Calculated properties

compound & system & method & remark & result \\
\hline
free-standing Hf0.5Zr0.5O2 slab (parent phase: tetragonal P42/nmc, orientation: (001), cation layers: 6) & indices in the a, b, c = 3.6, 3.6, 5.2 Å setting, Hf/Zr alternating plane by plane, after adsorption of 1 NH3 per side per 26 Å² cell & one-shot HSE06 on r2SCAN+rVV10 orbitals and geometries & not checked against measurements; the film left that phase as it relaxed, and what it became depends on the search & surface excess energy per unit area relative to the parent crystal and gaseous NH3 at 0 K, averaged over both sides 0.400 J/m²; E_form from bulk monoclinic P21/c and free molecular NH3 at 0 K 232.2 meV per cation; binding energy per adsorbed NH3 relative to the pristine film (negative for favorable binding) -1.436 eV \\
a free-standing (001) film of 6 cation layers cut from polar orthorhombic (Pca21) HfO2 & polar axis c, with 2 × (O replaced by NH) on each face per 26 Å² cell, faces named by its polarization as cut & r2SCAN+rVV10 & not checked against measurements; the film left that phase as it relaxed, and what it became depends on the search & slab excess energy over the bulk crystal and isolated NH3 and H2O at 0 K, divided by the combined area of both faces 3.173 J/m²; energy above the monoclinic bulk (space group P21/c), with NH3 and H2O referenced to the free molecules at 0 K 909.5 meV per cation \\
vacuum-separated ZrO2 (111) slab containing 5 cation planes and constructed from the non-centrosymmetric orthorhombic structure (space group Pca2_1) & 1×2 slab, polar c axis, OH⁻ and H⁺ adsorbed on the positive and negative faces respectively, 3 of each per 92 Å² cell & r2SCAN+rVV10 & not checked against measurements; includes the effect of the field from its faces' net charge & surface excess energy per unit area relative to the parent crystal and gaseous H2O at 0 K, averaged over both sides 1.043 J/m²; E_form from bulk monoclinic P21/c and free molecular H2O at 0 K 332.6 meV per cation; H2O adsorption energy per pair of charges placed on the faces, relative to the clean slab (negative if exothermic) -2.080 eV \\